DFT results

| Crystal | Symmetry | Functional | Result |
|---|---|---|---|
| NaPbTaO5 | C2/c, No. 15 | r2SCAN | nearest neighbours (Ta–O) 1.97 Å; nearest neighbours (Pb–O) 2.05 Å; nearest neighbours (Na–O) 2.36 Å |
| ordered WTe1.5Se0.5 | P-6m2, No. 187 | r2SCAN+rVV10 | nearest neighbours (W–Se) 2.57 Å; nearest neighbours (W–Te) 2.71 Å |
| Pd9Au2Sb | P4/mmm, No. 123 | r2SCAN | nearest neighbours (Pd–Au) 2.78 Å; nearest neighbours (Pd–Pd) 2.78 Å; nearest neighbours (Pd–Sb) 2.78 Å |
| Ti4CuC3 | P63/mmc | r2SCAN | nearest neighbours (Ti–C) 2.08 Å; nearest neighbours (Ti–Cu) 2.69 Å |
| Sr3RhSn3 | C2/m | r2SCAN | nearest neighbours (Rh–Sn) 2.68 Å; nearest neighbours (Sn–Sn) 2.94 Å; nearest neighbours (Sr–Sn) 3.32 Å; nearest neighbours (Sr–Rh) 3.34 Å |
| ordered Mg0.25Zn0.75Ag | P4/mmm, No. 123 | r2SCAN | nearest neighbours (Ag–Zn) 2.72 Å; nearest neighbours (Mg–Ag) 2.79 Å |
| YScMgAl | F-43m, No. 216 | r2SCAN | nearest neighbours (Sc–Al) 3.10 Å; nearest neighbours (Sc–Mg) 3.10 Å; nearest neighbours (Y–Mg) 3.10 Å |
| Ag2ZrAl | P4mm, No. 99 | r2SCAN | nearest neighbours (Ag–Al) 2.74 Å; nearest neighbours (Ag–Ag) 2.91 Å; nearest neighbours (Zr–Al) 2.92 Å |
| Cs3TlNp2O9 | P-3m1, No. 164 | r2SCAN | nearest neighbours (Np–O) 1.92 Å; nearest neighbours (Tl–O) 2.74 Å; nearest neighbours (Cs–O) 3.11 Å |
| TaIrAl | I4mm, No. 107 | r2SCAN | nearest neighbours (Ir–Al) 2.57 Å; nearest neighbours (Ta–Ir) 2.79 Å |
| ordered Mg0.75Zn0.25Rh | R-3m, No. 166 | r2SCAN | nearest neighbours (Mg–Rh) 2.61 Å; nearest neighbours (Rh–Zn) 2.61 Å |
| NiPd4Au3 | I4/mmm, No. 139 | r2SCAN | nearest neighbours (Ni–Pd) 2.73 Å; nearest neighbours (Pd–Au) 2.73 Å; nearest neighbours (Au–Au) 2.82 Å |
| Sr2Ag5Zn2 | P4/mmm, No. 123 | r2SCAN | nearest neighbours (Zn–Zn) 2.54 Å; nearest neighbours (Ag–Zn) 2.63 Å; nearest neighbours (Ag–Ag) 3.15 Å; nearest neighbours (Sr–Ag) 3.15 Å |
| Sc2MgRh4Al | P4/mmm, No. 123 | r2SCAN | nearest neighbours (Rh–Al) 2.67 Å; nearest neighbours (Sc–Rh) 2.67 Å; nearest neighbours (Mg–Rh) 2.73 Å |
| Cu3Pd3S8 | R-3m, No. 166 | r2SCAN | nearest neighbours (Cu–S) 2.26 Å; nearest neighbours (Pd–S) 2.40 Å |
| CdZnTeSe | P3m1, No. 156 | r2SCAN+rVV10 | nearest neighbours (Zn–Se) 2.56 Å; nearest neighbours (Cd–Se) 2.62 Å; nearest neighbours (Zn–Te) 2.63 Å |
| Mg10FeO11 | P-1, No. 2 | r2SCAN+U | nearest neighbours (Mg–O) 2.07 Å; nearest neighbours (Fe–O) 2.10 Å |
| CsRb4CuSb2 | R-3m, No. 166 | r2SCAN+rVV10 | nearest neighbours (Cu–Sb) 2.47 Å; nearest neighbours (Rb–Cu) 3.64 Å; nearest neighbours (Rb–Sb) 3.67 Å; nearest neighbours (Cs–Rb) 3.84 Å |
| Cs2TcP2 | Ibam, No. 72 | r2SCAN+rVV10 | nearest neighbours (Tc–P) 2.29 Å; nearest neighbours (Cs–P) 3.48 Å |
| K2Sr3Mn2(P2O7)3 | P21 | r2SCAN+U | nearest neighbours (P–O) 1.50 Å; nearest neighbours (Mn–O) 2.04 Å; nearest neighbours (Sr–O) 2.45 Å; nearest neighbours (K–O) 2.70 Å |
| CrNiIr2 | Pmmm, No. 47 | r2SCAN | nearest neighbours (Ni–Ir) 2.61 Å; nearest neighbours (Cr–Ir) 2.62 Å |
| BaGd2CrO5 | Immm, No. 71 | r2SCAN+U | nearest neighbours (Cr–O) 1.92 Å; nearest neighbours (Gd–O) 2.31 Å; nearest neighbours (Ba–O) 2.92 Å |
| CaCu5-type NdPt5 | - | r2SCAN | nearest neighbours (Pt–Pt) 2.69 Å; nearest neighbours (Nd–Pt) 3.10 Å |
| NbTeSe | R3m | r2SCAN+rVV10 | nearest neighbours (Nb–Se) 2.60 Å; nearest neighbours (Nb–Te) 2.81 Å |